Simulation summary

r2SCAN meta-GGA run on PbMg₂SeTe₂ [Cm, monoclinic], fixed PbCd₂SeTe₂ cell finished: computed minimum vertical band gap = 2.286 eV